Calculations on a (010)-oriented BiCuO2 surface (space group C2/m) (7.2 Å thick) with DFT (r2SCAN) yield an E_vac − E_CBM of 3.0 eV.
Calculations on the (110) surface of SrBiF5 (space group C2/c) (8.4 Å film) with hybrid DFT (HSE06) yield an E_vac − E_CBM of 1.5 eV.
Calculations on the (11-20) surface of Pb2O3 (space group R-3) (5.8 Å film) with DFT (LDA) yield an E_vac − E_CBM of 4.9 eV.
With DFT (LDA), we obtain for the (010) surface of CuNiSbS3 (space group P212121) (11.1 Å film) an E_vac − E_CBM of 5.0 eV.